Q: What does HSE give for the (110) surface of Y2ScZn [P4mm] (7.3 Å film) (remark: doubtful: it includes the strain energy of another functional's geometry)?
A: The surface energy per unit area is 1.1 J/m^2.

Q: What does HSE12s give for the (1 1 0) face of OSc2 [I4_1/amd] (slab thickness = 10.8 Å)?
A: The electron work function is 3.2 eV.